Computed values

With r2SCAN, we obtain for Pt3Sr4P (space group Pmm2) a B0 of 51 GPa.

With r2SCAN shifted to the HSE06 gap, we obtain for CrSr5N5 (space group C2/m) a refractive index nearly perpendicular to (100) at a wavelength of 589 nm of 2.25, an index of refraction for b-polarized light (589 nm) of 2.38 and a principal refractive index at 589 nm (axis inclined 8° to c) of 2.89.

With r2SCAN, we obtain for Zn5Rb2As4 (space group Cmcm) a ΔE_hull of 4 meV per atom, a cohesive energy Ec of 2.29 eV atom⁻¹ and a density of 5.45 g/cm^3.

Calculations on Sc2Br2Cl (space group C2/m) with r2SCAN + spin-orbit coupling yield a r2SCAN+SOC band gap of 0.72 eV.